Computed values

tantalum iridium nitride (Ta₃IrN) (space group Cmcm, orthorhombic); r2SCAN; density 17.1 g/cm³
Cu₃Au₄Al intermetallic (space group I4/mmm, tetragonal); r2SCAN; density 14.1 g/cm³
La₂RuIrIn₄ intermetallic (space group Amm2, orthorhombic); r2SCAN; density 9.18 g/cm³
strontium gold gallium silicide (Sr₂Au₃Ga₄Si) (space group P4̄m2, tetragonal); r2SCAN; density 8.49 g/cm³
Zr2VTe6 (space group C2/m); r2SCAN+rVV10; density 6.29 g/cm³
CrSiAsO (space group Pmc2₁, orthorhombic); r2SCAN; density 4.45 g/cm³
Sr2Cu3O5 (space group Immm); r2SCAN; density 5.99 g/cm³
Sr2Pt4SnBi3 (space group P-4m2); r2SCAN+rVV10; density 11.4 g/cm³
cesium metaphosphate (space group Pnma, orthorhombic); r2SCAN; density 3.55 g/cm³
La₃Y₂Mg intermetallic (space group P4/mmm, tetragonal); r2SCAN; density 4.94 g/cm³
MgHf₂Rh₃ intermetallic (space group P4/mmm, tetragonal); r2SCAN; density 11.5 g/cm³
CuPtSbO6 (space group P-31c); r2SCAN; density 8.05 g/cm³